{"compound": "ZnGaGeAs3", "space_group": "P2221", "system": "(111) surface", "method": "r²SCAN", "remark": "may be polar", "surface energy [J/m²]": 0.82}
{"compound": "cubic Y2HgTl(110) slab", "space_group": "Fm-3m, cubic", "method": "r²SCAN", "surface energy [J/m²]": 0.91}
{"compound": "CuAu-ordered Ga0.5Al0.5As(100) slab", "space_group": "P-4m2, tetragonal", "method": "r²SCAN", "surface energy [J/m²]": 0.79}
{"compound": "zinc-blende cadmium monosulfide(100) slab", "space_group": "F-43m, cubic", "method": "r²SCAN", "surface energy [J/m²]": 0.62}
{"compound": "cubic Pr3TlN(110) slab", "space_group": "Pm-3m, cubic", "method": "r²SCAN", "surface energy [J/m²]": 1.09}
{"compound": "rhombohedral LiSnBr3(21-31) slab", "space_group": "R3c, rhombohedral", "method": "r2SCAN+rVV10", "surface energy [J/m²]": 0.25}
{"compound": "tetragonal TbTa2Os2(104) slab", "space_group": "I4/mmm, tetragonal", "method": "GGA-PBEsol", "surface energy [J/m²]": 2.21}
{"compound": "Na2U2O7", "space_group": "C2/m", "system": "(100) surface", "method": "r²SCAN", "surface energy [J/m²]": 0.51}